CuKSe (P4/nmm)
functional: CAM-B3LYP
theoretical band gap: 4.14 eV

CoNi4PtW6 (Amm2), biaxial ε_∥ = -4.5%, (100) plane
functional: HSE06
theoretical band gap: 0.00 eV

rhombohedral FeLaO3, +2% strain applied along the [11-20] axis
functional: HSE06
remark: doubtful: the cells may differ in a second way, such as a distortion that only some of them made, so their differences needn't come from the stated change
theoretical band gap: 1.90 eV

CoNiPtSi3 (Pmm2), biaxial ε_∥ = -1%, (100) plane
functional: LDA
theoretical band gap: 0.00 eV

IrAlO4 (I41md)
functional: TM
theoretical band gap: 0.00 eV

P4Pb2SiSn (I-4)
functional: HSE06
theoretical band gap: 0.42 eV

HP1-SiS2 (P21/c)
functional: TASK
theoretical band gap: 4.43 eV

In4NSb3 (Pmm2)
functional: HSE06
theoretical band gap: 0.00 eV